| crystal | system | functional | remark | bond dissociation energy at 0 K [eV] |
|---|---|---|---|---|
| gas-phase dissociation EtCHO → CH3CHCHO + H | parent molecule: propanal | r²SCAN-D4//ωB97X-D3(BJ) | not checked against measurements | 3.53 |
| vapor-phase elimination of atomic H from SiH2F to give SiHF | - | ωB97M-V//ωB97X-D3(BJ) | not checked against measurements | 2.31 |
| gas-phase dissociation SiH3CH2SiH2Me → CH3SiH2CH2SiH2 + H | parent molecule: 1,3-disilabutane | ωB97M-V//ωB97X-D3(BJ) | not checked against measurements | 3.92 |
| gas-phase dissociation NEt → H2CN + CH3 | parent molecule: ethylnitrene | ωB97M-V//ωB97X-D3(BJ) | not checked against measurements | 0.97 |